Relaxed structures from a DFT study of SiF2N(CH3)2 adsorbed on Si/Ti-terminated Ti5Si3(0001)

They can include metastable forms and reference structures, such as a clean host or a free molecule. Learned potentials proposed many of the starting structures, and made any amorphous part.

A slab (C2F2H6NSi37Ti54, net moment 2.6 μB), relaxed in rev-vdW-DF2 with the first 48 atoms held:
102
Lattice="12.894 0 0 -6.447 11.1665 0 0 0 25" pbc="T T F"
Si 6.447 0.807 6
Si 2.525 1.458 6
Si 10.369 1.458 6
Ti 0 1.858 6
Ti 4.838 2.793 6
Ti 8.056 2.793 6
Si 0 4.529 6
Si 3.922 5.18 6
Si 8.972 5.18 6
Ti 6.447 5.58 6
Ti -1.609 6.515 6
Ti 1.609 6.515 6
Si 6.447 8.251 6
Si -2.525 8.902 6
Si 2.525 8.902 6
Ti 0 9.303 6
Ti -4.838 10.237 6
Ti 4.838 10.237 6
Ti 4.298 0 7.276
Ti 8.596 0 7.276
Ti -2.149 3.722 7.276
Ti 2.149 3.722 7.276
Ti -4.298 7.444 7.276
Ti 4.298 7.444 7.276
Ti 1.609 0.929 8.552
Ti 11.285 0.929 8.552
Ti 6.447 1.864 8.552
Si 3.922 2.264 8.552
Si 8.972 2.264 8.552
Si 0 2.915 8.552
Ti 4.838 4.651 8.552
Ti 8.056 4.651 8.552
Ti 0 5.586 8.552
Si -2.525 5.987 8.552
Si 2.525 5.987 8.552
Si 6.447 6.637 8.552
Ti -1.609 8.373 8.552
Ti 1.609 8.373 8.552
Ti 6.447 9.308 8.552
Si -3.922 9.709 8.552
Si 3.922 9.709 8.552
Si 0 10.36 8.552
Ti 4.298 0 9.829
Ti 8.596 0 9.829
Ti -2.149 3.722 9.829
Ti 2.149 3.722 9.829
Ti -4.298 7.444 9.829
Ti 4.298 7.444 9.829
Ti -1.586 6.529 11.045
Ti 1.579 6.53 11.04
Ti -0.003 9.244 11.036
Si 6.447 0.745 11.123
Si 2.549 1.474 11.08
Si 10.346 1.475 11.08
Ti 0.001 1.826 11.075
Ti 4.868 2.805 11.088
Ti 8.027 2.804 11.088
Si -0.001 4.493 11.092
Si 3.885 5.204 11.114
Si 9.005 5.2 11.113
Ti 6.446 5.552 11.084
Si 6.448 8.225 11.081
Si -2.558 8.919 11.13
Si 2.554 8.918 11.133
Ti -4.869 10.258 11.078
Ti 4.87 10.258 11.082
Ti 4.26 0.014 12.537
Ti 8.641 0.013 12.534
Ti 2.15 3.697 12.533
Ti 10.744 3.701 12.534
Ti 4.327 7.471 12.54
Ti 8.572 7.463 12.542
Ti 0 5.678 13.431
Ti 1.613 0.951 13.463
Ti 11.281 0.961 13.465
Ti 6.448 1.865 13.474
Ti 4.845 4.649 13.467
Ti 8.051 4.65 13.474
Ti 6.454 9.281 13.471
Si 0.004 10.354 13.515
Si -2.524 5.984 13.594
Si 2.526 5.986 13.571
Ti -1.631 8.375 13.579
Ti 1.661 8.395 13.649
Si 3.957 2.288 13.702
Si 8.937 2.288 13.701
Si 0.002 2.909 13.668
Si 6.447 6.596 13.702
Si -3.967 9.739 13.678
Si 3.985 9.749 13.684
Si 0.029 7.438 15.436
F -1.317 8.35 15.875
N 1.455 8.406 15.941
H 0.374 10.229 16.183
H 2.634 6.658 16.272
F -0.06 6.195 16.482
H 3.479 8.202 16.548
H 2.128 10.347 16.475
C 1.24 9.71 16.612
C 2.52 7.673 16.67
H 2.273 7.61 17.744
H 1.065 9.558 17.691

A slab (C2F2H6NSi37Ti54, net moment 3.1 μB), relaxed in rev-vdW-DF2 with the first 48 atoms held:
102
Lattice="12.894 0 0 -6.447 11.1665 0 0 0 25" pbc="T T F"
Si 6.447 0.807 6
Si 2.525 1.458 6
Si 10.369 1.458 6
Ti 0 1.858 6
Ti 4.838 2.793 6
Ti 8.056 2.793 6
Si 0 4.529 6
Si 3.922 5.18 6
Si 8.972 5.18 6
Ti 6.447 5.58 6
Ti -1.609 6.515 6
Ti 1.609 6.515 6
Si 6.447 8.251 6
Si -2.525 8.902 6
Si 2.525 8.902 6
Ti 0 9.303 6
Ti -4.838 10.237 6
Ti 4.838 10.237 6
Ti 4.298 0 7.276
Ti 8.596 0 7.276
Ti -2.149 3.722 7.276
Ti 2.149 3.722 7.276
Ti -4.298 7.444 7.276
Ti 4.298 7.444 7.276
Ti 1.609 0.929 8.552
Ti 11.285 0.929 8.552
Ti 6.447 1.864 8.552
Si 3.922 2.264 8.552
Si 8.972 2.264 8.552
Si 0 2.915 8.552
Ti 4.838 4.651 8.552
Ti 8.056 4.651 8.552
Ti 0 5.586 8.552
Si -2.525 5.987 8.552
Si 2.525 5.987 8.552
Si 6.447 6.637 8.552
Ti -1.609 8.373 8.552
Ti 1.609 8.373 8.552
Ti 6.447 9.308 8.552
Si -3.922 9.709 8.552
Si 3.922 9.709 8.552
Si 0 10.36 8.552
Ti 4.298 0 9.829
Ti 8.596 0 9.829
Ti -2.149 3.722 9.829
Ti 2.149 3.722 9.829
Ti -4.298 7.444 9.829
Ti 4.298 7.444 9.829
Ti -0.003 1.801 11.036
Ti -4.868 10.252 11.04
Ti 4.861 10.252 11.045
Si 6.448 0.781 11.082
Si 2.554 1.474 11.133
Si 10.337 1.474 11.129
Ti 4.87 2.813 11.082
Ti 8.026 2.813 11.078
Si 0 4.468 11.122
Si 3.899 5.197 11.08
Si 8.996 5.196 11.081
Ti 6.448 5.549 11.076
Ti -1.579 6.528 11.088
Ti 1.58 6.526 11.087
Si 6.446 8.216 11.093
Si -2.562 8.926 11.114
Si 2.558 8.922 11.112
Ti -0.001 9.274 11.084
Ti 4.325 0.027 12.54
Ti 8.574 0.018 12.542
Ti 2.194 3.734 12.534
Ti 10.708 3.735 12.538
Ti 4.298 7.423 12.534
Ti 8.596 7.42 12.533
Ti 6.447 9.397 13.433
Ti 6.455 1.837 13.471
Si 0.004 2.91 13.516
Ti 4.834 4.683 13.465
Ti 8.06 4.673 13.464
Ti 0.001 5.589 13.473
Ti -1.601 8.37 13.466
Ti 1.604 8.372 13.474
Ti 11.266 0.93 13.578
Ti 1.661 0.951 13.649
Si -3.921 9.709 13.572
Si 3.924 9.707 13.594
Si 3.986 2.305 13.686
Si 8.928 2.295 13.679
Si -2.49 6.01 13.701
Si 2.491 6.01 13.7
Si 6.449 6.631 13.67
Si 0 10.319 13.7
Si -6.415 11.163 15.435
F 11.579 0.904 15.88
N 1.458 0.962 15.943
H 0.378 2.786 16.187
H -3.806 10.382 16.267
H 3.481 0.761 16.549
H 2.134 2.903 16.47
F 6.393 9.912 16.471
C 1.246 2.267 16.613
C 2.525 0.229 16.67
H 2.277 0.16 17.742
H 1.078 2.116 17.693

A slab (C2F2H6NSi37Ti54, net moment 1.2 μB), relaxed in rev-vdW-DF2 with the first 48 atoms held:
102
Lattice="12.894 0 0 -6.447 11.1665 0 0 0 25" pbc="T T F"
Si 6.447 0.807 6
Si 2.525 1.458 6
Si 10.369 1.458 6
Ti 0 1.858 6
Ti 4.838 2.793 6
Ti 8.056 2.793 6
Si 0 4.529 6
Si 3.922 5.18 6
Si 8.972 5.18 6
Ti 6.447 5.58 6
Ti -1.609 6.515 6
Ti 1.609 6.515 6
Si 6.447 8.251 6
Si -2.525 8.902 6
Si 2.525 8.902 6
Ti 0 9.303 6
Ti -4.838 10.237 6
Ti 4.838 10.237 6
Ti 4.298 0 7.276
Ti 8.596 0 7.276
Ti -2.149 3.722 7.276
Ti 2.149 3.722 7.276
Ti -4.298 7.444 7.276
Ti 4.298 7.444 7.276
Ti 1.609 0.929 8.552
Ti 11.285 0.929 8.552
Ti 6.447 1.864 8.552
Si 3.922 2.264 8.552
Si 8.972 2.264 8.552
Si 0 2.915 8.552
Ti 4.838 4.651 8.552
Ti 8.056 4.651 8.552
Ti 0 5.586 8.552
Si -2.525 5.987 8.552
Si 2.525 5.987 8.552
Si 6.447 6.637 8.552
Ti -1.609 8.373 8.552
Ti 1.609 8.373 8.552
Ti 6.447 9.308 8.552
Si -3.922 9.709 8.552
Si 3.922 9.709 8.552
Si 0 10.36 8.552
Ti 4.298 0 9.829
Ti 8.596 0 9.829
Ti -2.149 3.722 9.829
Ti 2.149 3.722 9.829
Ti -4.298 7.444 9.829
Ti 4.298 7.444 9.829
Ti 4.901 2.832 10.995
Ti 1.571 6.534 11.045
Si 6.455 0.772 11.076
Si 10.343 1.476 11.089
Ti 0.01 1.816 11.064
Ti 8.042 2.806 11.064
Si -0.005 4.49 11.102
Si 8.998 5.204 11.096
Ti 6.45 5.558 11.099
Ti -1.579 6.527 11.091
Si 6.448 8.23 11.085
Si -2.557 8.91 11.086
Si 2.552 8.92 11.088
Ti -0.002 9.272 11.086
Ti -4.863 10.267 11.106
Ti 4.854 10.252 11.069
Si 2.578 1.489 11.18
Si 3.892 5.207 11.167
Ti 8.589 0.002 12.534
Ti 2.133 3.743 12.521
Ti 10.731 3.742 12.529
Ti 4.323 7.464 12.539
Ti -2.127 11.102 12.522
Ti 8.571 7.463 12.555
Ti 11.319 0.898 13.441
Ti 6.493 1.915 13.417
Si 4.02 2.258 13.366
Ti 8.045 4.633 13.46
Ti -0.03 5.572 13.514
Si 2.463 6.067 13.531
Ti -1.624 8.4 13.482
Ti 1.597 8.408 13.456
Ti 6.433 9.322 13.467
Si -0.039 2.874 13.563
Ti 1.716 1.032 13.716
Si 8.977 2.274 13.661
Ti 4.733 4.664 13.733
Si -2.513 6.025 13.674
Si 6.435 6.581 13.707
Si 3.938 9.729 13.671
Si -3.975 9.753 13.704
Si 0.007 10.346 13.696
Si 2.34 3.656 15.017
F 2.162 2.055 15.677
N 3.912 4.219 15.807
F 1.238 4.37 16.018
H 4.704 2.249 16.061
H 3.228 6.22 16.132
C 4.672 3.21 16.59
C 3.809 5.444 16.646
H 5.704 3.566 16.743
H 4.82 5.836 16.838
H 4.201 3.054 17.576
H 3.32 5.214 17.608
